Simulation summary

At the r2SCAN+rVV10 level, Ga–Sc co-doped polar o-phase Hf0.5Zr0.5O2 (Pca2_1) with Ga on 3.12% and Sc on 3.12% of cation sites, compensated by vacancies on 1.56% of O sites (σ = 0, single SQS configuration, Hf15Zr15GaScO63) shows a ⟨Z*⟩ of Ga of 3.42 e, a ⟨Z*⟩ of Hf of 5.22 e, a ⟨Z*⟩ of Zr of 5.30 e, a ⟨Z*⟩ of Sc of 4.00 e and a ⟨Z*⟩ of O of -2.62 e.
At the r2SCAN+rVV10 level, Li/Zr co-substituted wurtzite GaN with cation-site fractions of 8.33% Li and 16.7% Zr (σ = 0, single SQS configuration, Ga36Zr8Li4N48) shows an average Born dynamical charge of Ga transverse to the c axis of 2.71 e, a Z*_33(Ga), mean, with axis 3 along c of 2.82 e, an average Born dynamical charge of Zr transverse to the c axis of 3.91 e, a Z*_33(Zr), mean, with axis 3 along c of 4.32 e, an average Born dynamical charge of Li transverse to the c axis of 0.94 e and a Z*_33(Li), mean, with axis 3 along c of 1.05 e.